Calculations on Ir2RhSe4Te2 [C2/m] with PBEsol yield a calculated band gap of 0.0 eV.
With our DFT code (LDA, rigid bands), we obtain for H|Ge3|Cl at −1.5% strain with 8×10¹² holes per cm² a Stark shift of the gap of -45 meV.
With VASP (r2SCAN), we obtain for InP containing 2×10¹⁴ Be atoms/cm³ and strained by +0.6% a binding energy of 34.0 meV, a rms radius of 2.92 nm and a freeze-out temperature of 54.9 K.
With r2SCAN+U, scaled to measurement, we obtain for SrCdZnF6 [Cmc21] (ion: Mn2+) an energy of Mn²⁺'s emission from r2SCAN+U of 2.17 eV.
Calculations on HfO2: polar orthorhombic HfO2 with 2 H added, in charge state +2, structure ab6ae7 with our DFT code (PBEsol) yield an energy from the start of -0.51 eV.
With our DFT code (LDA), we obtain for ⅓ Br + ⅓ H + ⅓ SiH3 on Si(111) at −1% strain a grafting energy of -0.353 eV per site, an ionisation potential of 4.96 eV and an electron affinity of 4.58 eV.
Calculations on a Ga2N4ZnZr(11-20) slab [R3m] with r2SCAN yield an ionisation energy by the slab's functional of 4.99 eV and an electron affinity by the slab's functional of 2.80 eV.
With HSE06, we obtain for CaPo [F-43m] a calculated least direct gap of 3.00 eV.
With r2SCAN+rVV10, we obtain for Hf2HgS6Ti [R-3] a density of 4.73 g/cm³, an energy above competing phases of 103 meV/atom and a cohesive energy of 5.19 eV/atom.
Calculations on CrB-type PtTh with r2SCAN yield a formation energy of -1.3 eV/atom.
Calculations on BBa2O5Sc [Ima2] with NEVPT2 yield an energy of Cr³⁺'s ⁴T2 band of 1.82 eV and an energy of Cr³⁺'s ⁴T1(F) band of 2.82 eV.
With r2SCAN, we obtain for Si: the Si(001) surface with 3 O and 2 Si added, structure 0065e1 an energy from the start of -0.18 eV.
With r2SCAN, we obtain for a Ge3LaRu(101) slab [I4mm] a surface energy of 1.3 J/m2.
Calculations on LaNi2ThN4 [I-42m] with PBEsol yield a volume of 13 Å³/atom.
Calculations on BF6Tl [Pnma] with r2SCAN+rVV10 yield a calculated band gap of 3.6 eV.
With HSE06+D3, we obtain for In2MgSe4 [P21/m] a volume of 26 Å³/atom.
Calculations on PrPt2 [Fd-3m] with r2SCAN (remark: 4f levels left out) yield a calculated band gap of 0.0 eV.
Calculations on AsFe2P [P21/c] with r2SCAN yield a net magnetic moment of 0.0 μB/atom.
With r2SCAN, we obtain for AlOF [P21/c] a density of 3.28 g/cm³, an energy above competing phases of 53 meV/atom and a cohesive energy of 5.94 eV/atom.
With r2SCAN+rVV10, we obtain for Bi2Mg2Sr [P-3m1] a density of 5.82 g/cm³, an energy above competing phases of -105 meV/atom and a cohesive energy of 2.89 eV/atom.
With r2SCAN, we obtain for H6Mg2Sr [P4/mmm] a formation energy of -0.4 eV/atom.
With VASP (PBE+U), we obtain for a 20 nm layer of Ga17In19N36:Sr a level above the valence edge of 0.7611 eV, a barrier to electron capture of 0.0756 eV, a log10 of the SRH lifetime of -9.19 s and a log10 of the internal quantum efficiency at 10 A/cm² of -2.33 %.
With r2SCAN, we obtain for Ge3In2O18Te3 [P-3c1] a density of 6.04 g/cm³, an energy above competing phases of 42 meV/atom and a cohesive energy of 4.28 eV/atom.
With HSE06, we obtain for BiCl2I [P-1] a calculated band gap of 3.4 eV.
With r2SCAN, we obtain for alpha-AsMn [P63/mmc] a net magnetic moment of 1.8 μB/atom. As measured, it has a saturation moment per atom of 1.7 μB (NiAs type, 0 K).
Calculations on a BiMg(0001) slab [R-3m] with RPBE yield an adsorption energy of Cl by RPBE of -0.62 eV.
With VASP (PBEsol), we obtain for MoSe2 with Ta impurities at 10^20.7 cm⁻³, grown at 900 °C under conditions corresponding to 0.8 on a scale from anion-poor (0) to anion-rich (1) (remark: an upper limit) a log10 of the compensating charge per cm³ of 12.
With PBE, we obtain for AcO [Fm-3m] a volume of 19 Å³/atom.
With PBE, we obtain for a BeOs2(211) slab [I4/mcm] a work function of 5.1 eV.
With our DFT code (PBE), we obtain for Pt(100)|MgO|NiO at +2% strain a work function of 4.48 eV, an ordering energy of 70.0 meV, a film's stress of -2.41 N/m and a work of separation of 0.900 J/m².
Calculations on the (110) surface of Ta2MoAu [Fm-3m] with r2SCAN+rVV10 yield a surface energy of 2.5 J/m2.
Calculations on PbZrSi2O8 [Pmma] with r2SCAN yield a formation energy of -2.6 eV/atom.